DFT results

| Formula | Symmetry | Functional | ΔE_f [eV atom⁻¹] |
|---|---|---|---|
| AuBi₂As | R3m | r2SCAN+rVV10 | 0.1 |
| TiNiRhSn | F4̄3m | DFT-r2SCAN | -0.5 |
| Na₂CuP₄O₁₂ | C2/c | r2SCAN+U | -2.3 |
| Cs₂AgPmI₆ | P3̄m1 | r2SCAN+rVV10 | -1.5 |
| Mn₂FeGe₃ | Cmmm | DFT-r2SCAN | -0.1 |
| Hf₃GeB | Cmcm | DFT-r2SCAN | -0.7 |
| Gd₃Mg₃AuTl₂ | P6̄2m | DFT-r2SCAN | -0.5 |
| CeCoSi | P4/nmm | DFT-r2SCAN | -0.6 |
| Sc₅ZrP₆ | C2/m | DFT-r2SCAN | -1.7 |
| RbLiZnCl₄ | P2₁/m | r2SCAN+rVV10 | -1.9 |
| TaPd3Au2 | Cmmm | DFT-r2SCAN | -0.3 |
| Pb₂AcPaSe₆ | R3 | r2SCAN+rVV10 | -1.3 |